{"formula": "Ac3V2N6", "sg": "#139", "xc": "DFT (r2SCAN)", "ρλ product along the least favorable axis [×10⁻¹⁶ Ω m²]": 497}